DFT results

crystal; case; functional; remark; result
vacancy of W beside O on Se's site in free-standing monolayer 2H-WSe2; -; hybrid DFT (HSE06); such sites, shapes and spins missed their lab check; "nearest-neighbor O–W distance in charge state -1 1.93 Å; q_Bader(O), charge state -1 -1.08 e; nearest-neighbor O–W distance in charge state -2 1.93 Å; q_Bader(O), charge state -2 -1.07 e"
otherwise clean GaAs(001)-c(4×4)β; reaction H* → H(g) (desorption of a radical) at a surface As atom, a neighbouring As bears nothing, the dimer is the middle one of its block, 1.28 nm² cell; r2SCAN+rVV10; "not checked against measurements; includes a rearrangement of the surface; the surface rearranged as it relaxed"; desorption energy (E_des) 1.74 eV
Si(100)-(2×1), with one Cl on each dimer atom; etch step (*Si)2(*SiCl)Si• + HBr(g) → (*Si)2(*SiCl)SiBr + H(g) (the dangling bond taking Br from HBr), 1.18 nm² cell; RPBE//r2SCAN+rVV10; not checked against measurements; "energy of adsorption before the reaction step (negative if bound) 0.06 eV; reaction energy from the separated reactants to the separated products 0.72 eV; energy of the adsorbed product state with respect to the separated reactants 0.79 eV; E_des of the gaseous product -0.07 eV"
F-terminated amorphous Al2O3 (7.2 F nm⁻²); Cl atom (bonded to Si) of intact adsorbed SiH2Cl2, adsorption density 0.90 nm⁻²; r2SCAN on r2SCAN+rVV10 geometries; "one small patch, and a learned potential made the glass; the surface is metastable, as it has a lower form"; "ground-state q_Bader(Cl) -0.74 e; Bader charge on Cl in the core-hole state, including the charge of the hole 0.05 e; Bader electron gain ΔN of the adsorbate in response to core ionization (overestimates the transferred charge) 0.07"